Calculated properties

## H interstitial near the interface of pseudomorphic Al<sub>0.25</sub>Ga<sub>0.75</sub>As with GaAs(001), 5.7 Å into the GaAs from interface 1, bonded to 1 As + 1 Ga at charge +1, bonded to 1 Ga at charge -1
HISS results
remark: one site in one model; a metastable level in HSE06; the same calculation in HSE06 missed its lab check
thermodynamic charge transition level ε(+1/0) referenced to the GaAs valence band maximum: 1.43 eV

## vacant As site near the boundary between HfO<sub>2</sub> and GaAs(110), 7.1 Å into the GaAs from interface 1, the upper (110) face of GaAs against HfO2, at a site bonded to 4 Ga
HISS results
remark: one site in one model; one charge is only metastable; the same calculation in HSE06 missed its lab check
thermodynamic charge transition level ε(+2/+1) referenced to the GaAs valence band maximum: -0.05 eV

## V_O+2H defect near the interface of Al<sub>2</sub>O<sub>3</sub> on GaAs(001) with an Ga-terminated surface, 0.1 Å into the amorphous Al2O3 from interface 1, the upper cation-terminated (001) face of GaAs against Al2O3
r2SCAN results
remark: one site in one model; one charge is only metastable; the same calculation in HSE06 missed its lab check
thermodynamic charge transition level ε(0/-1) referenced to the GaAs valence band maximum: 1.56 eV